When BaAg2SnTe4 (Cmm2) (at 4 GPa) is calculated with PBE (remark: doubtful: the gap is so narrow that the bands may be crossed or inverted), the calculated energy gap is 0.06 eV.

We ran HSE06 on hexagonal La2SnN2S2 (P-6m2) (2 GPa) (remark: doubtful: the step to a band edge, which was taken from another method's bands, may not hold here) and found that its calculated energy gap is 0.00 eV.

We ran HSE06@PBE on zinc-blende HfC (F-43m) (-1.5% uniaxial strain along [001]) and found that its calculated energy gap is 0.91 eV.

We ran HSE06@PBE on cubic calcium zirconium oxide (Pm-3m) and found that its calculated energy gap is 5.26 eV.

We ran r2SCAN+rVV10 on orthorhombic WMoP2I2 (Pmc21) (2 GPa) and found that its calculated energy gap is 0.00 eV.

When hexagonal tungsten monocarbide (+0.5% isotropic strain within the (0001) plane) is calculated with PBEsol, the calculated energy gap is 0.00 eV. In the lab, unstrained WC (P-6m2) shows a band gap of 0 eV (a metal, no gap).

When a nanosheet of copper(II) oxide (fixed SnO cell) is calculated with PBE, the calculated energy gap is 0.00 eV.

We ran PBEsol on CoRuSi2 (P4/mmm) and found that its calculated energy gap is 0.00 eV.